DFT results

orthorhombic Ti2Cl3I3 [Amm2], Pb on the Ti site (Pb(Ti)), 1 out of 8
functional: r2SCAN+D3(BJ)
remark: doubtful: the cells may differ in a second way, such as a distortion that only some of them made, so their differences needn't come from the stated change
lattice constant a: 6.489 Å
lattice constant b: 11.70 Å
lattice constant c: 6.913 Å
mean distance from the doped site to its 7 nearest neighbours: 3.104 Å
change in volume per atom: 6.391 %

tetragonal Cu3NiSc4 [P4/mmm]
functional: r2SCAN meta-GGA
lattice constant a: 3.198 Å
lattice constant c: 12.98 Å
density: 5.368 g/cm³
mean distance to the nearest neighbour: 2.774 Å
shortest distance between two atoms: 2.742 Å

orthorhombic diyttrium tritelluride [Fddd]
functional: r2SCAN meta-GGA
lattice constant a: 8.770 Å
lattice constant b: 12.34 Å
lattice constant c: 26.19 Å

kagome-staircase nickel orthovanadate, In on the Ni site (In(Ni)) (site 2 of 2), 1 out of 6
functional: r2SCAN meta-GGA
lattice constant a: 5.970 Å
lattice constant b: 11.54 Å
lattice constant c: 8.251 Å
mean distance from the doped site to its 6 nearest neighbours: 2.138 Å
change in volume per atom: 3.772 %

cubic dinickel orthosilicate [Fd-3m], Rh on the Ni site (Rh(Ni)), 1 out of 16
functional: r2SCAN meta-GGA
remark: doubtful
lattice constant a: 8.066 Å
mean distance from the doped site to its 6 nearest neighbours: 2.139 Å
change in volume per atom: 0.899 %

Ti3Sn [Pm-3m], Pt substituting for Sn, 25% Pt
functional: r2SCAN meta-GGA
lattice constant a: 4.112 Å
mean distance from the doped site to its 12 nearest neighbours: 2.875 Å
change in volume per atom: -3.062 %

rhombohedral Al2Pt4LaMg [R-3m], Si on the Al site (Si(Al)), 1 out of 8
functional: r2SCAN meta-GGA
lattice constant a: 4.281 Å
lattice constant c: 26.93 Å
mean distance from the doped site to its 10 nearest neighbours: 2.750 Å
change in volume per atom: -0.316 %

triclinic SrSi7P10 [P1], Te on the P site (Te(P)) (site 10 of 10), with 2.5% tellurium
functional: r2SCAN meta-GGA
lattice constant a: 6.185 Å
lattice constant b: 8.129 Å
lattice constant c: 8.212 Å
mean distance from the doped site to its 3 nearest neighbours: 2.592 Å
change in volume per atom: 0.694 %

θ-MnN [I4/mmm], Ni substituting for Mn, 1 in 16
functional: r2SCAN meta-GGA
lattice constant a: 2.969 Å
lattice constant c: 4.154 Å
mean distance from the doped site to its 6 nearest neighbours: 2.126 Å
change in volume per atom: -0.518 %

orthorhombic In3Sc4N7 [Imm2]
functional: r2SCAN meta-GGA
lattice constant a: 3.237 Å
lattice constant b: 4.584 Å
lattice constant c: 22.51 Å

tetragonal Au3Pd4Ti [I4/mmm]
functional: r2SCAN meta-GGA
lattice constant a: 4.035 Å
lattice constant c: 15.57 Å

chalcopyrite-type CuPN2, Pt on the P site (Pt(P)), with 10% platinum
functional: r2SCAN meta-GGA
lattice constant a: 4.465 Å
lattice constant c: 7.912 Å
mean distance from the doped site to its 4 nearest neighbours: 2.020 Å
change in volume per atom: 3.038 %

orthorhombic Al4ZnAg3Sr2 [C222], Mg on the Ag site (Mg(Ag)) (4-fold site), 1 out of 9
functional: r2SCAN meta-GGA
lattice constant a: 6.318 Å
lattice constant b: 6.299 Å
lattice constant c: 11.02 Å
mean distance from the doped site to its 4 nearest neighbours: 2.758 Å
change in volume per atom: 1.060 %

orthorhombic Ni5Pd4Co7 [Pmm2], Fe on the Ni site (Fe(Ni)) (next to 2 Co, 8 Ni and 2 Pd), with 10% iron
functional: GGA-PBEsol
lattice constant a: 2.572 Å
lattice constant b: 4.120 Å
lattice constant c: 17.55 Å
mean distance from the doped site to its 12 nearest neighbours: 2.517 Å
change in volume per atom: 0.266 %

trigonal HfSrB2C2 [P-3m1]
functional: r2SCAN meta-GGA
lattice constant a: 2.965 Å
lattice constant c: 8.204 Å

orthorhombic Ga2AsSb [Pmn21]
functional: r2SCAN meta-GGA
lattice constant a: 4.174 Å
lattice constant b: 8.354 Å
lattice constant c: 5.887 Å

tetragonal Zn3La2Mg [P4/mmm]
functional: r2SCAN meta-GGA
lattice constant a: 3.524 Å
lattice constant c: 11.25 Å
density: 5.924 g/cm³
mean distance to the nearest neighbour: 3.061 Å
mean distance from Mg to its 8 nearest neighbours: 2.900 Å

tetragonal Zn3Pt12V [P4/mmm]
functional: r2SCAN meta-GGA
lattice constant a: 3.894 Å
lattice constant c: 15.57 Å

wurtzite-stannite CdCu2SiS4, Ge on the Cd site (Ge(Cd)), 1 out of 4
functional: r2SCAN meta-GGA
lattice constant a: 7.759 Å
lattice constant b: 6.371 Å
lattice constant c: 6.202 Å
mean distance from the doped site to its 4 nearest neighbours: 2.598 Å
change in volume per atom: 0.240 %

orthorhombic GaIr2Ca2 [Immm]
functional: r2SCAN meta-GGA
lattice constant a: 4.020 Å
lattice constant b: 5.687 Å
lattice constant c: 8.951 Å
density: 8.672 g/cm³
mean distance to the nearest neighbour: 2.727 Å
mean distance from Ga to its 4 nearest neighbours: 2.542 Å

tetragonal Nb4Ta3CN6 [I4mm], O on the N site (O(N)) (site 3 of 6), with 16.7% oxygen
functional: r2SCAN meta-GGA
lattice constant a: 3.069 Å
lattice constant c: 32.77 Å
mean distance from the doped site to its 6 nearest neighbours: 2.396 Å
change in volume per atom: 2.077 %

monoclinic V2CaO5 [P21/m], Ir on the Ca site (Ir(Ca)), 1 out of 4
functional: r2SCAN meta-GGA
lattice constant a: 5.010 Å
lattice constant b: 3.549 Å
lattice constant c: 11.12 Å
mean distance from the doped site to its 8 nearest neighbours: 2.437 Å
change in volume per atom: -0.721 %

LaHfGe3 [P63/mmc]
functional: r2SCAN meta-GGA
lattice constant a: 6.410 Å
lattice constant c: 6.150 Å
density: 8.123 g/cm³
mean distance to the nearest neighbour: 2.707 Å
shortest distance between two atoms: 2.529 Å

monoclinic PtNiLa2O6 [C2/m]
functional: r2SCAN meta-GGA
remark: not the ground state
lattice constant a: 9.715 Å
lattice constant b: 5.511 Å
lattice constant c: 5.671 Å

tetragonal germanium(IV) selenide [I-42d], Ag on the Ge site (Ag(Ge)), 1 out of 10
functional: r2SCAN meta-GGA
lattice constant a: 5.992 Å
lattice constant c: 9.350 Å
mean distance from the doped site to its 4 nearest neighbours: 2.518 Å
change in volume per atom: -0.788 %

Al4Ti3C6 [R-3m]
functional: r2SCAN meta-GGA
lattice constant a: 3.214 Å
lattice constant c: 47.08 Å

cubic Cu4PdYb [F-43m], Y on the Yb site (Y(Yb)), 1 out of 4
functional: r2SCAN meta-GGA
remark: doubtful
lattice constant a: 6.997 Å
mean distance from the doped site to its 16 nearest neighbours: 2.939 Å
change in volume per atom: 0.333 %

triclinic Hg2Cd3MgTe6 [P1], Ga on the Hg site (Ga(Hg)) (site 1 of 2), 1 out of 4
functional: r2SCAN meta-GGA
lattice constant a: 4.657 Å
lattice constant b: 8.022 Å
lattice constant c: 12.17 Å
mean distance from the doped site to its 4 nearest neighbours: 2.739 Å
change in volume per atom: -0.122 %

Ir3Co [P-6m2]
functional: r2SCAN meta-GGA
lattice constant a: 2.699 Å
lattice constant c: 8.594 Å

Zr4N, (110) slab, film thickness ~11 Å
functional: GGA-PBEsol
lattice constant a: 5.194 Å
lattice constant b: 6.497 Å
mean distance to the nearest neighbour: 2.189 Å
height between the outermost atoms: 9.625 Å

tetragonal MnSr2S2F2 [P-4m2]
functional: GGA-PBEsol
lattice constant a: 3.886 Å
lattice constant c: 8.627 Å

AuYSrSe3, (010) slab, ~8 Å thick, indexed on the ordered crystal's axes
functional: GGA-PBEsol
lattice constant a: 8.177 Å
lattice constant b: 9.281 Å
mean distance to the nearest neighbour: 2.633 Å
height between the outermost atoms: 7.084 Å